Computed values

BEEF-vdW predicts that the orthorhombic ordered Cd0.8Zn0.2S(010) surface (Imm2) (thickness t = 10.2 Å) has an electron affinity of 4.51 eV.
GGA-PBEsol gives Cl substituting for Se (next to 3 Cr and 1 Mn) in AgCr4MnSe8 (I-4m2) (1 in 16) a density of states within about 0.4 eV of the Fermi level of 0.224 states/eV per atom, a spin polarisation near the Fermi level of 89.30 %, a net spin moment of the cell of 33 μB and a largest spin moment on one atom of 4.170 μB.
GGA-PBEsol gives KRbAl2As2O (P-1) a volume of 23.0 Å³ per atom.
GGA-PBEsol predicts that the (100) surface of MgAg2TiS4 (I-4) (5.6 Å film) has an electron affinity of 4.27 eV.
HSE gives Li2RaGeTe4 (I-42m) an energy of formation of -0.99 eV per atom.
GAM predicts that the tetragonal Co2NiAg(110) surface (P4mm) (thickness t = 7.3 Å) (remark: doubtful: it includes the strain energy of another functional's geometry) has a surface energy of 1.44 J/m².
LDA (VWN) gives orthorhombic Ti3Ta2NbGeSi2 (Amm2) (remark: doubtful: it includes the strain energy of another functional's geometry) an energy of mixing from Ti3Nb3GeSi2 and Ti3Ta3GeSi2 in the P-62m structure of -0.233 meV/atom.
r²SCAN predicts that orthorhombic W2IrRh5 (Amm2) has a volume of 14.1 Å³ per atom.
r2SCAN+D3(BJ)+SOC gives Cd substituting for In in LaPd9In2 (P4/mmm) (1 in 4) a density of states within about 0.4 eV of the Fermi level of 0.642 states/eV per atom.
optPBE-vdW gives the (010) surface of RuRh2Pt6 (C2/m) (7.7 Å film) a work function of 5.64 eV.
MGGAC gives triclinic FeSi4As3P (P1) a calculated band gap of 1.52 eV.
r2SCAN+D3(BJ) gives a neutral In vacancy (V_In) (next to 1 Ga and 3 S) in trigonal In2GaSe2S (P3m1) (36-atom host supercell) (remark: doubtful: the moment doesn't fit the electron count, so bands are partly filled on this k-mesh) a net spin moment of the cell of 0.875 μB and a largest spin moment on one atom of 0.066 μB.
r²SCAN gives an In dopant on a Zr site (In_Zr) in trigonal ZrMo2SiC4 (P3m1) (1 in every 4 substituted) a density of states within about 0.4 eV of the Fermi level of 0.381 states/eV per atom.
HSE gives a P dopant on an As site (P_As) in rhombohedral Pb2AsI (R3m) (1 in every 7 substituted) a density of states within about 0.4 eV of the Fermi level of 0.055 states/eV per atom.
GGA-PBEsol predicts that the (10-10) surface of Sc2Au3In (P-3m1) (8.2 Å film) has a surface energy of 1.25 J/m².
HSEsol gives tetragonal V2Ir3Zn (P4/mmm) a density of states within about 0.4 eV of the Fermi level of 0.619 states/eV per atom.
r2SCAN+SOC predicts that the orthorhombic BaPtAl2(001) surface (Cmcm) (thickness t = 3.7 Å) has a work function of 3.28 eV.
GGA-PBEsol gives a neutral Ir-on-Ta antisite in ZrTa2Ir2Ga2 (R-3m) (28-atom cell) a density of states within about 0.4 eV of the Fermi level of 0.472 states/eV per atom.
r²SCAN gives a neutral Cu vacancy (V_Cu) in tetragonal PtPd4Cu4 (I4/mmm) (27-atom supercell, referenced to the pure elements) a defect formation energy of 1.45 eV.
LDA predicts that a neutral Te vacancy (3-fold site) in GeBiTe3 (P-1) (30-atom cell, from the pure elements) (remark: doubtful: it includes the strain energy of another functional's geometry) has a defect formation energy of 0.73 eV.
GGA-PBEsol gives the neutral Ge self-interstitial (Ge_i) in cubic CaLaAuGe (F-43m) (32-atom host supercell) a density of states within about 0.4 eV of the Fermi level of 0.402 states/eV per atom.
HSE predicts that the half-Heusler TaIrGe(110) surface (thickness t = 8.4 Å) has an ionization potential of 4.49 eV.
MS-PBEl gives triclinic Zr2Cu2P3 (P-1) a density of states within about 0.4 eV of the Fermi level of 0.351 states/eV per atom.
r2SCAN+D3(BJ) gives a two-dimensional (2D) nanosheet of orthorhombic TaWS4 (Pmmn) (2-layer) a calculated band gap of 0.00 eV.
HSE03 gives Pt substituting for Ir in IrCoGe4 (P4/mmm) (1 in 4) a density of states within about 0.4 eV of the Fermi level of 0.272 states/eV per atom.
HISS predicts that TiCl3 (C2/c) has a calculated gap between filled and empty levels of 3.259 eV and a largest spin moment on one atom of 0.869 μB.
r²SCAN predicts that YbPtGe (Pnma) has a lattice constant a of 7.020 Å, a lattice constant b of 4.370 Å, a lattice constant c of 7.477 Å, a density of 12.76 g/cm³, a mean distance to the nearest neighbour of 2.688 Å and a shortest distance between two atoms of 2.543 Å.
r²SCAN gives the (110) surface of Ba2Mg3Pt2 (C2/m) (4.0 Å film) a work function of 2.08 eV.
r²SCAN predicts that orthorhombic CaLaSi2 (Cmcm) has an energy of formation of -0.69 eV per atom.
HSE12 predicts that a two-dimensional (2D) nanosheet of Sn3S4Se2 (remark: doubtful) has an electron affinity of 4.79 eV.
GGA-PBEsol predicts that a Sn dopant on a Ge site (Sn_Ge) in argutite (GeO2) (1 in every 16 substituted) has a substitution energy of 0.56 eV.
GGA-PBEsol gives monoclinic La6As2SbBi3 (C2/m) a density of states within about 0.4 eV of the Fermi level of 0.237 states/eV per atom.